First-principles data

Compound & Space group & Theory & Result \\
\hline
stillwellite-type CaBPO$_5$ & - & HSE06 hybrid DFT & calculated smallest valence-to-conduction band separation at the same k-point 7.38 eV; calculated E$_{gap}$ with SO coupling 7.38 eV \\
NaPdAuO4 & Imma & HSE06 hybrid DFT & calculated smallest valence-to-conduction band separation at the same k-point 1.42 eV; calculated E$_{gap}$ with SO coupling 1.42 eV; calculated E$_g$^dir (with SOC) 1.48 eV \\
Y$_2$Mo$_2$O$_7$ & I4$_1$/a, No. 88 & GW (G₀W₀@HSE06) & calculated smallest valence-to-conduction band separation at the same k-point 1.69 eV; calculated E$_{gap}$ with SO coupling 1.25 eV; abs(E$_{VBM}$↑ − E$_{VBM}$↓) 2.98 eV; abs(E$_{CBM}$↑ − E$_{CBM}$↓) 0.76 eV; quasiparticle renormalization factor Z at the VBM 0.75; Z factor at the conduction band edge 0.75 \\
CaAtBr & C2/m, No. 12 & HSE06 hybrid DFT & calculated smallest valence-to-conduction band separation at the same k-point 4.44 eV; calculated E$_{gap}$ with SO coupling 3.60 eV; calculated E$_g$^dir (with SOC) 3.60 eV \\